DFT results

[DFT (r2SCAN)] a regular O atom (as a self-trapping site) near the interface of amorphous Al2O3 on amorphous InGa3Zn2O8, 3.8 Å into the amorphous Al2O3 from interface 2, at a site bonded to 2 Al (remark: one site in one model; shallow levels aren't counted): stable charge with the Fermi level at the VBM of amorphous InGa3Zn2O8 = 1 e, stable charge with the Fermi level at the CBM of amorphous InGa3Zn2O8 = 0.00 e